DFT results

## model SiOCH (amorphous SiO₂, methylated, Si-CH₃: 2.8/nm², OH: 1.4/nm²) after the step MoO₂Br₂ + O-H* → O-MoO₂Br* + HBr, reaction MoO2Br* + H2 → MoHO2* + HBr, supercell area 1.45 nm², p_gas = 10 Pa
transition-state theory on rev-vdW-DF2//r²SCAN+rVV10 results
remark: not checked against measurements; one patch of a glass that a learned potential made; the slab may have a lower form
Arrhenius activation energy of the reaction from the adsorbed state (250 °C): 1.43 eV
log10 of the rate constant of the reaction from the adsorbed state in s⁻¹ (250 °C): -4.0
log10 of the reverse rate constant in s⁻¹ (250 °C): 9.5
Arrhenius activation energy of desorption of the gaseous product (250 °C): 0.23 eV
log10 of the rate constant of desorption of the gaseous product in s⁻¹ (250 °C): 12.3
log10 of the reaction probability per collision (250 °C): -16.6

## amorphous Al2O3 with 7.2 OH per nm², reaction O-H* + MoCl5 → O-MoCl4* + HCl at a full inhibitor layer of 1,2,4-triazole (bound by triazole + OH* → C2H2N3* + H2O; 2.7 per nm²), less one molecule per cell,, 1.11 nm² cell, gas at 10 Pa
transition-state theory on HSE06-D3(BJ)//r²SCAN+rVV10 results
remark: not checked against measurements; one patch of a glass that a learned potential made; the slab has a lower form; with estimated vibrations
Arrhenius activation energy of the reaction from the adsorbed state (400 °C): 0.56 eV
log10 of the rate constant of the reaction from the adsorbed state in s⁻¹ (400 °C): 9.0
log10 of the reverse rate constant in s⁻¹ (400 °C): 6.6
log10 of the reaction probability per collision (400 °C): 0.0

## amorphous HfO₂ with 6.7 OH per 100 Å² of surface, reaction O-H* + Hf(MeCp)2Me(OMe) → O-Hf(MeCp)2Me* + MeOH (Hf(MeCp)2Me(OMe) = methoxo(methyl)bis(methylcyclopentadienyl)hafnium) at a full inhibitor layer of butanethiol (bound by BuSH + OH* → C4H9S* + H2O; 3.3 per nm²), less one molecule per cell,, supercell area 1.19 nm², p_gas = 10 Pa
transition-state theory on rev-vdW-DF2//r²SCAN+rVV10 results
remark: not checked against measurements; one patch of a glass that a learned potential made; with estimated vibrations
Arrhenius activation energy of the reaction from the adsorbed state (250 °C): 0.44 eV
log10 of the rate constant of the reaction from the adsorbed state in s⁻¹ (250 °C): 6.1
log10 of the reverse rate constant in s⁻¹ (250 °C): 10.2
Arrhenius activation energy of desorption of the gaseous product (250 °C): 0.48 eV
log10 of the rate constant of desorption of the gaseous product in s⁻¹ (250 °C): 11.0
log10 of the reaction probability per collision (250 °C): -5.8

## bare W(110) slab, reaction HfCl4 → HfCl3* + Cl* at a full inhibitor layer of N,N-dimethylaniline (bound by PhNMe2 → C8H10N* + ½ H2; 2.0 per nm²), less one molecule per cell,, supercell area 1.48 nm², p_gas = 10 Pa
transition-state theory on optB88-vdW//r²SCAN+rVV10 results
remark: not checked against measurements; from a constrained structure, not a true saddle; with estimated vibrations
Arrhenius activation energy of the reaction from the adsorbed state (250 °C): 0.35 eV
log10 of the rate constant of the reaction from the adsorbed state in s⁻¹ (250 °C): 9.7
log10 of the reverse rate constant in s⁻¹ (250 °C): 12.8
log10 of the forward rate per site in s⁻¹, ignoring the reverse reaction (250 °C): 4.1